Simulation summary

OsHoB2 [Pnma, No. 62] | r2SCAN | resistivity times mean free path along worst axis 36.7 ×10⁻¹⁶ Ω m²
Cs4RbF5 [I4/m] | HSE06 | theoretical least direct gap 7.39 eV | theoretical band gap with spin-orbit coupling 7.25 eV
Ca2Rh2Zn [Immm] | r2SCAN | states at the Fermi level per eV per atom of its element (Ca 3d) 0.19 | states at the Fermi level per eV per atom of its element (Rh 4d) 0.54 | states at the Fermi level per eV per atom of its element (Zn 3d) 0.019
C13H17NO [P21] | r2SCAN+rVV10 | field gradient Vzz (O) -14.5 ×10²¹ V/m² | field gradient's asymmetry (O) 0.40 | quadrupole coupling size (O) 8.99 MHz | highest NQR line (O) 2.62 MHz | field gradient Vzz (N) -7.08 ×10²¹ V/m² | field gradient's asymmetry (N) 0.23
AgIrLa2 [P21/m, No. 11] | r2SCAN | electrons per atom (filled shells, Ag 4d) 9.8 | band centre from the Fermi level (filled shells, Ag 4d) -5.28 eV
SbClF8 [P-1, No. 2] | r2SCAN+rVV10 shifted to the HSE06 gap | refractive index at long wavelengths 1.53 | electronic permittivity 2.35 | refractive index at 589 nm 1.55 | birefringence at long wavelengths 0.184 | birefringence at 589 nm 0.196 | Abbe number 51
Zn2AuCu [I-4m2, No. 119] | r2SCAN | states at the Fermi level 0.22 per eV per atom
ZrBa2O3 [Immm, No. 71] | r2SCAN | colour CIELAB (L*) 56 | colour CIELAB (a*) -6 | colour CIELAB (b*) 1 | colour CIELAB (C*) 6